Simulation summary

Calculations on ordered Mg0.2Cd0.8S (space group No. 119) (on the lattice of MgCd4Se5) with DFT (r2SCAN) yield a computed smallest direct gap of 1.592 eV. With DFT (PBE), we obtain for AlB3N3P (space group No. 44) (at 3 GPa) a computed smallest direct gap of 2.074 eV. Calculations on ordered W0.5Mo0.5Te2 (space group No. 187) with optB88-vdW yield a computed smallest direct gap of 0.820 eV. Measurements on unstrained GeO2 (rutile, P42/mnm) find a band gap of 4.68 eV. With GW (G0W0@PBE), we obtain for rutile GeO2 (space group P42/mnm) (-1.5% biaxial strain in the (001) plane) a computed smallest direct gap of 3.244 eV.